{"compound": "monoclinic HfZrO4", "space_group": "No. 7", "system": "Cu-for-Hf substitution (Cu(Hf)), polar orthorhombic phase, Hf and Zr in alternate (001) planes, charge -1, spin 1, about C1 symmetry, nucleus: Zr with 7 O at 2.04 to 2.28 Å, 3.5 Å from the atom with the most spin", "method": "HSE06", "remark": "hardly checked against measurements for such a metal; the isotropic part is numerically unsure by about 3 MHz; the isotropic part lacks core polarization", "smallest-magnitude principal value of the ⁹¹Zr hyperfine tensor [MHz]": -2.20, "⁹¹Zr principal hyperfine coupling constant of intermediate magnitude [MHz]": -2.53, "⁹¹Zr principal hyperfine coupling constant of largest magnitude [MHz]": -6.71}